Compound; System; Method; Remark; Result
the aqueous cleavage of the In-P bond of In(OH)2(H2O)-PH2 (a cluster model of InP) by HF; 3 further explicit waters, etchant at 1 mol/L, a path on which the metal first binds the new group; ωB97M-V/SMD//B3LYP-D4; "this method missed its lab check; the metal has fewer neighbors than in many solids, so may react far more easily than its film; the metal may hold too few waters; ωB97M-V's barriers on metals are below measured ones"; "Gibbs free energy barrier at 25 °C (largest rise from the reactants or any preceding minimum, including off-path minima) 82.2 kJ mol⁻¹; common logarithm of the transition-state theory (TST) rate per bond per second in 1 molar etchant at 25 °C -1.6"
aqueous cleavage of the Si-O bond of Si(OH)2-O in the ring Si(OH)2O(Si(OH)2O)3 (a cluster model of SiO2) by H3PO4; microsolvated by 3 extra waters, 1 mol/L etchant, associative route, not the most favorable path found; ωB97M-V/C-PCM//B3LYP-D4; this method missed its lab check; Gibbs free energy of activation ΔG‡ at 25 °C for the greatest climb from the reactants or any previously reached minimum 63.6 kJ mol⁻¹
the aqueous cleavage of the Si-O bond of Si(CH3)3-OSi(OH)3 (a cluster model of a silylated oxide or low-k film) by water (helped by NH4⁺); 3 further explicit waters, etchant at 1 mol/L, direct path with no adduct; PBE0-D3(BJ)/SMD//B3LYP-D4; this method missed its lab check; "Gibbs free energy of activation ΔG‡ at 25 °C for the greatest climb from the reactants or any previously reached minimum 129.7 kJ mol⁻¹; common logarithm of the transition-state theory (TST) rate per bond per second in 1 molar etchant at 25 °C -9.9"
H3PO4-mediated Si–N bond breaking with H3O⁺ participation in the SiF3-NHSiH3 cluster model of SiN_x in aqueous media; 3 more waters included explicitly, 1 mol dm⁻³ etchant with its components already associated, proceeds associatively; PBE0-D3(BJ)/SMD//B3LYP-D4; "this method missed its lab check; ωB97M-V's Si-N barriers are far below those from measured etch rates"; "Gibbs free energy of activation ΔG‡ at 25 °C for the greatest climb from the reactants or any previously reached minimum 54.6 kJ mol⁻¹; base-10 logarithm of the per-bond Eyring rate in s⁻¹ at 25 °C and a pre-associated etchant concentration of 1 mol L⁻¹ 3.2"